Calculated properties

low-density non-crystalline InGaZnO4 (mass density 5.24 g/cm³), O atom (bonded to 1 In and 2 Ga; 3.39 Å from the defect) at an O vacancy (charge +2; the missing O was bonded to 2 Ga and 1 Zn; nearest metals Zn at 2.3 Å, Ga at 2.5 Å, Ga at 2.7 Å, In at 3.3 Å and Ga at 3.8 Å)
functional: LAK on r2SCAN geometries
remark: such values missed their lab check; a learned potential made the glass; includes a lasting rearrangement of the glass
quadrupole coupling C_Q of ¹⁷O: 3.40 MHz